First-principles data

crystal & system & method & remark & result \\
\hline
clean (0001) facet of Ru & tricarbonyl(trimethylenemethane)ruthenium adsorbed on a full inhibitor layer of butylamine (bound by BuNH2 → C4H10N* + ½ H2; 2.5 per nm²), less one molecule per cell,, A = 1.57 nm² per cell & rev-vdW-DF2//r2SCAN+rVV10 & not checked against measurements & molecular adsorption energy (negative if bound) -3.39 eV \\
electron-induced dipolar dissociation of gaseous NbOBr2 into O⁻ and NbBr2⁺ & - & ωB97M-V//ωB97X-D3(BJ) & not checked against measurements; unsure, as CCSD(T) disagrees & thermochemical threshold Eth(0 K) 13.69 eV \\